Simulation summary

| Compound | System | Theory | Remark | Barrier height from the separately adsorbed reactants [eV] |
|---|---|---|---|---|
| surface reaction BH3(ads) + Cl(ads) → BH2(ads) + HCl(ads) on Mo(110) bearing 5.3 preadsorbed Cl per nm² | lateral cell area: 1.12 nm² | rev-vdW-DF2 | this method missed its lab check on clean surfaces' barriers; the layer rearranges into a higher form than its reference, and a lower one may exist | 2.04 |
| step from cyclo[C(C(CH2)(CH3))CHCHC(CH3)CHCH]* and O* (initial state) to cyclo[C(C(CH2)2)CHCHC(CH3)CHCH]* and OH* (final state) on the Ru(10-15) facet | - | r²SCAN+rVV10//rev-vdW-DF2 | the same calculation in rev-vdW-DF2 missed its lab check | 1.59 |